Calculated properties

With ωB97M-V//ωB97X-D3(BJ), we obtain for gaseous Ti(NHMe)3 (name: tris(methylamido)titanium) (remark: not checked against measurements) an adiabatic ionization potential of 5.94 eV. Calculations on F_i in a-In-Zn-O (In:Zn = 2:1) (at a site where it rests at charge -1 as a fluoride ion, with F bonded to Zn at 2.05 Å, In at 2.25 Å, Zn at 2.34 Å, Fermi level at the conduction band minimum, against ½F2) with HISS (remark: a learned potential made the glass; not checked against measurements; one site in one model) yield a formation energy at charge -1 of -3.59 eV.